Calculated properties

PBE+D3(BJ) run on monoclinic Al₄AsPSb₂ (Pm, monoclinic) (remark: doubtful: it includes the strain energy of another functional's geometry) finished: energy of mixing from Al2AsSb and Al2PSb in the R3m structure = 1.488 meV/atom